Calculated properties

Ca3Au2 (P-3m1) by PET-MAD-S 1.6 (machine-learned potential) => isotropic shear modulus μ (Hill approximation) 18.10 GPa, Young's modulus (Voigt–Reuss–Hill average) 47.23 GPa, C11 62.22 GPa, C12 28.08 GPa, C13 30.18 GPa, C33 60.97 GPa
rhombohedral As2CCa (R-3m, No. 166) by PET-MAD-S 1.6 (machine-learned potential) => isotropic shear modulus μ (Hill approximation) 5.07 GPa, Young's modulus (Voigt–Reuss–Hill average) 14.47 GPa, C11 34.87 GPa, C12 23.77 GPa, C13 29.24 GPa, C33 91.69 GPa
tetragonal Ag4GaInMg2 (P4/mmm, No. 123) by PET-OMat-S (machine-learned potential) => isotropic shear modulus μ (Hill approximation) 17.57 GPa, Young's modulus (Voigt–Reuss–Hill average) 48.56 GPa, VRH Poisson's ratio 0.382, polycrystalline longitudinal sound velocity 3.506 km s⁻¹, isotropic aggregate VS 1.532 km s⁻¹, ΘD (elastic) 195.0 K
STe2 (Fmmm) by rVV10 => isotropic shear modulus μ (Hill approximation) 17.33 GPa, Young's modulus (Voigt–Reuss–Hill average) 46.31 GPa, maximum phonon frequency at Γ (simulation cell) 191.3 cm^-1, VRH Poisson's ratio 0.337
cubic In2MgSr (Fm-3m, No. 225) by SevenNet-0 (machine-learned potential) => isotropic shear modulus μ (Hill approximation) 1.53 GPa, Young's modulus (Voigt–Reuss–Hill average) 4.53 GPa, C11 38.94 GPa, C12 32.16 GPa, C44 0.84 GPa, VRH Poisson's ratio 0.478
tetragonal Al2MgTe4 (P-42m, No. 111) by DFT-PBEsol => isotropic shear modulus μ (Hill approximation) 15.10 GPa, Young's modulus (Voigt–Reuss–Hill average) 39.12 GPa, C11 48.76 GPa, C12 34.85 GPa, C13 21.41 GPa
monoclinic MgP4Si2Zn (Cm, No. 8) by PET-OMAD-S+D3(BJ) (machine-learned potential) => isotropic shear modulus μ (Hill approximation) 36.84 GPa, Young's modulus (Voigt–Reuss–Hill average) 96.48 GPa, maximum phonon frequency at Γ (simulation cell) 512.9 cm^-1, mixing energy relative to MgSiP2 and ZnSiP2 in the Cm structure 13.42 meV per atom, VRH Poisson's ratio 0.309, polycrystalline longitudinal sound velocity 6.774 km s⁻¹
tetragonal CdMg2S4Zn (I-42m, No. 121) by PET-OMAD-S+D3(BJ) (machine-learned potential) => isotropic shear modulus μ (Hill approximation) 18.98 GPa, Young's modulus (Voigt–Reuss–Hill average) 51.95 GPa, C11 81.13 GPa, C12 59.66 GPa, C13 58.14 GPa, C33 78.06 GPa
monoclinic Au2Ba3I2O4Sr (Cm, No. 8) by DFT-PBEsol => isotropic shear modulus μ (Hill approximation) 14.57 GPa, Young's modulus (Voigt–Reuss–Hill average) 39.36 GPa, maximum phonon frequency at Γ (simulation cell) 586.4 cm^-1, mixing energy relative to Ba2AuO2I and Sr2AuO2I in the R-3m structure 4.696 meV per atom, VRH Poisson's ratio 0.351, polycrystalline longitudinal sound velocity 3.183 km s⁻¹
CsGeF3 (P21/m) by SevenNet-l3i5+D3(BJ) (machine-learned potential) => isotropic shear modulus μ (Hill approximation) 6.84 GPa, Young's modulus (Voigt–Reuss–Hill average) 17.61 GPa, maximum phonon frequency at Γ (simulation cell) 474.0 cm^-1, VRH Poisson's ratio 0.288, polycrystalline longitudinal sound velocity 2.448 km s⁻¹, isotropic aggregate VS 1.336 km s⁻¹
hexagonal InN2Ti4Zn (P-6m2, No. 187) by PET-MAD-S 1.6 (machine-learned potential) => isotropic shear modulus μ (Hill approximation) 90.12 GPa, Young's modulus (Voigt–Reuss–Hill average) 221.6 GPa, C11 259.3 GPa, C12 68.31 GPa, C13 84.22 GPa, C33 236.1 GPa
TlLaSTe (R3m) by PET-MAD-S 1.6 (machine-learned potential) => isotropic shear modulus μ (Hill approximation) 13.42 GPa, Young's modulus (Voigt–Reuss–Hill average) 34.30 GPa, C11 56.40 GPa, C12 21.14 GPa, C13 15.30 GPa, C33 29.40 GPa